First-principles data

Crystal  System  Method  Remark  Result
amorphous oxide with a metal composition of In:Ga:Zn = 3:1:2  O atom (bonded to 3 In and 1 Zn; 3.79 Å from the defect) at interstitial H (charge -1; as a hydroxyl; nearest metals Ga at 2.3 Å, In at 2.6 Å, In at 2.8 Å, In at 2.8 Å and Ga at 3.0 Å)  LAK on r2SCAN geometries  such values missed their lab check; a learned potential made the glass; it may ionize in a larger cell; metals trap two of the electrons, and in HSE06 such forms are almost never as stable as charge +1  ¹⁷O quadrupole coupling constant (C_Q) -2.47 MHz
reaction of the HF2⁻ anion with MoO2(OH)–OMoO2OH (model compound for MoO3) that cleaves the Mo–O linkage in water  6 additional explicit water molecules, 1 M etchant, pathway in which the metal first binds the incoming group  ωB97M-V/C-PCM//B3LYP-D4  this method missed its lab check; includes the metal's uptake of water; the metal may hold too few waters; forms with a further bridge, which can be much lower, were left out  reactant-complex free energy at 25 °C, referenced to the free reactants -49.1 kJ mol⁻¹; Gibbs free energy of the first transition state (Mo-F bond formation) relative to the separated reactants at 25 °C -32.6 kJ mol⁻¹; relative free energy ΔG of IM1 at 25 °C (bond still intact, new ligand other than water at the metal centre, separated reactants taken as zero) -73.8 kJ mol⁻¹; G(TS2) − G(separated reactants) for the Mo–F bond-forming and H-transfer step at 25 °C -39.7 kJ mol⁻¹; relative Gibbs energy ΔG of INT2 (bond uncleaved, incoming non-water group bound to the metal, 25 °C, separated reactants as zero) -67.8 kJ mol⁻¹; G(TS3, Mo-O breaking) − ΣG(isolated reactants) at 25 °C -43.0 kJ mol⁻¹
interstitial oxygen close to the interface of m-HfO2(001) with amorphous SiO2  0.3 Å into the monoclinic HfO2 from interface 2, bonded to 2 Si at charge +2, bonded to 2 Si at charge -2  r2SCAN meta-GGA  one site in one model; the defect moves or rebonds away from this site; the same calculation in HSE06 missed its lab check  defect effective U parameter centered on charge state -1 -0.31 eV
amorphous In-Ga oxide (In:Ga = 2:1)  O atom (bonded to 3 In and 1 Ga; 2.37 Å from the defect) at interstitial H (charge -1; as a hydroxyl; nearest metals In at 2.1 Å, In at 2.4 Å, In at 2.4 Å, In at 2.7 Å and In at 2.8 Å)  r2SCAN meta-GGA  such values missed their lab check; a learned potential made the glass; the structure isn't a minimum in HSE06; it may ionize in a larger cell; metals trap two of the electrons, and in HSE06 such forms are almost never as stable as charge +1  ¹⁷O quadrupole coupling constant (C_Q) 2.92 MHz; η_Q 0.67